At the optB88-vdW//rev-vdW-DF2 level, the reaction Ru(Me-amd)* → Ru(CH3NC(CH3)NCH2)* + H* on Ru(10-15) (Me-amd: N,N'-dimethylacetamidinate) (remark: this method puts whole depositions too far uphill) shows a reaction energy with each species adsorbed separately of -0.25 eV.
According to HSE06-D3(BJ)//r2SCAN+rVV10, the etch step *Hf + *OH + HF(g) + H2O(g) → *Hf-F + H2O(g) + H2O(g) (HF turning OH into H2O, with H2O as the proton's relay) on hydroxyl-terminated monoclinic-phase HfO₂(001) carrying 7.6 bridging OH groups per nm² (1.06 nm² cell) (remark: not checked against measurements; other bonds change too) has a best-site net reaction energy including product desorption, relative to the separated reactants of -0.40 eV.
At the r2SCAN+rVV10//rev-vdW-DF2 level, Mo(cyclo-CCHCHCHCHCH)* → Mo* + cyclo-CCHCHCHCHCH* on Mo(321) (remark: this method puts whole depositions too far uphill) shows a reaction energy with each species adsorbed separately of 0.39 eV.
At the r2SCAN+rVV10 level, the reaction [C2H3O2]* + HfCpCl3 → Cl* + [C2H3O2]Hf(C5H5)Cl2 (HfCpCl3 = trichloro(cyclopentadienyl)hafnium) at a full inhibitor layer of acetic acid (bound by AcOH + OH* → C2H3O2* + H2O; 3.4 per nm²), less one molecule per cell, on a-SiO₂ with an OH site density of 4.1 sites/nm² (1.45 nm² cell) (remark: not checked against measurements; one patch of a glass that a learned potential made; the slab has a lower form) shows a reaction energy before product desorption, relative to the separated reactants of -0.71 eV and a ΔE_rxn (separated reactants → separated products) of 0.25 eV.
According to rev-vdW-DF2, the dissociation of adsorbed SiCl₃CH₃ into adsorbed CH₃ and adsorbed SiCl₃ on the Ru/Si-terminated (110) surface of CsCl-type RuSi (remark: not checked against measurements) has a reaction energy with each species adsorbed separately of -0.41 eV.
According to rev-vdW-DF2, RhF₆* → RhF₅* + F* on Rh(111) (remark: this method puts whole depositions too far uphill) has a reaction energy with each species adsorbed separately of -1.20 eV.
According to r2SCAN+rVV10, the reaction C5H13O2Si* + H* → C3H8 + C2H6O2Si* at a full inhibitor layer of trimethoxy(propyl)silane (bound by Si(nPr)(OMe)3 + H* → SiC5H13O2* + CH4O; 1.8 per nm²) on TiN(111) terminated by a full O overlayer where the next N plane would sit, with one H per three O (1.62 nm² cell) (remark: this method missed its lab check on layers' densities and losses) has a ΔE_rxn to the separated products of 0.55 eV.
At the HSE06-D3(BJ)//r2SCAN+rVV10 level, the etch step *AlCl + *OH + HCl(g) → *AlCl-Cl + H2O(g) (HCl turning OH into H2O) on chlorinated α-Al2O3(0001), with 5.1 terminal Cl and 5.1 bridging OH per nm² (1.37 nm² cell) (remark: not checked against measurements; the product is barely a minimum) shows a reaction energy with products still adsorbed, relative to the separated reactants of 1.19 eV.
At the r2SCAN+rVV10 level, the reaction BCl* → B* + Cl* (decomposition of an adsorbed fragment; the group's Cl moves to a surface Si atom that is bonded to its site) bridging neighbouring atoms of two dimers in one row (Si and Si) on clean Si(001)-(2×1) apart from the reaction site (2.36 nm² cell) (remark: not checked against measurements; a state with two lone dangling bonds may have a lower, spin-polarized form; the surface rearranged as it relaxed) shows a reaction energy ΔE of 0.17 eV.
According to r2SCAN+rVV10, the reaction Si-N + HCl → Si-Cl + H-N of one molecule with one Si-N bond in vitreous Si₃N₄ (at one 1.77 Å bond picked for a low transition state, with the attacked Si bonded to 4 N, and the leaving N to 3 Si at angles of 108° and 123° to the bond) (remark: this method missed its lab check on reaction energies; a learned potential made the glass; the molecule splits at another bond first; the attacked bond doesn't fully break) has a ΔE_r with respect to the isolated gas molecule and the empty glass host (exothermic if < 0) of 1.39 eV.
At the optB88-vdW//r2SCAN+rVV10 level, the reaction benzotriazole → C6H4N3* + H* (by C-H scission) on pristine Cu(111) (0.88 nm² cell) (remark: not checked against measurements) shows a reaction energy before product desorption, relative to the separated reactants of -0.30 eV.
According to optB88-vdW//rev-vdW-DF2, CH₃NCH* → CH₂NCH* + H* on the Al-terminated θ-CuAl₂(001) surface (remark: not checked against measurements) has a reaction energy with each species adsorbed separately of 0.37 eV.
At the RPBE//rev-vdW-DF2 level, the reaction Si(CH3)(OC(CH3)(CHC(CH3)(O)))* → acac* + SiCH3* on Ir(111) (acac: acetylacetonate) (remark: not checked against measurements) shows a reaction energy with each species adsorbed separately of 0.05 eV.
According to optB88-vdW//r2SCAN+rVV10, the reaction Si-H* + Si2H6 → Si-SiH2(SiH3)* + H2 on Si0.5Ge0.5(100)-(2×1), with one H on each dimer atom (1.22 nm² cell) (remark: not checked against measurements; one random arrangement of the alloy; other bonds change too) has a reaction energy before product desorption, relative to the separated reactants of -0.46 eV, a ΔE_rxn (separated reactants → separated products) of -0.43 eV and a by-product desorption energy of 0.04 eV.
At the rev-vdW-DF2 level, the reaction ScI* → Sc* + I* on Al/Sc-terminated Al3Sc(111) precovered with 13.8 Al per nm² (1.16 nm² cell) (remark: this method puts whole depositions too far uphill) shows a reaction energy with each species adsorbed separately of 1.05 eV.
According to rev-vdW-DF2, the reaction CH2CO* + O* → CHCO* + OH* on Ni(111) (remark: not checked against measurements) has a reaction energy with each species adsorbed separately of -0.20 eV.
At the RPBE//rev-vdW-DF2 level, the reaction Ni(EtCp)* → Ni* + (EtCp)* on Al/Ni-terminated NiAl(110) (remark: this method puts whole depositions too far uphill) shows a reaction energy with each species adsorbed separately of 1.81 eV.
At the r2SCAN+rVV10 level, the reaction Ru(tmm)(CO)3 → Ru(tmm)(CO)2* + CO* (Ru(tmm)(CO)3 = tricarbonyl(trimethylenemethane)ruthenium) at a full inhibitor layer of butanethiol (bound by BuSH → C4H9* + S* + ½ H2; 2.7 per nm²), less one molecule per cell, on pristine W(110) (1.48 nm² cell) (remark: not checked against measurements; the inhibitors move aside, over an unknown barrier) shows a reaction energy before product desorption, relative to the separated reactants of -3.66 eV.
At the PBE0-D3(BJ) on r2SCAN+rVV10 geometries level, the reaction Si-H + HF → Si-F + H2 of one molecule with one Si-H bond in hydrogenated amorphous silicon carbonitride (SiCN:H) with 39% H (modelled as Si36N22C28H54) (mean over 3 typical bonds) (remark: the same calculation in r2SCAN+rVV10 missed its lab check on reaction energies; the glass is a bond-switching model) shows a final-state energy relative to the free reactant molecule and pristine glass (by-product in the gas phase, negative if exoergic) of -1.32 eV.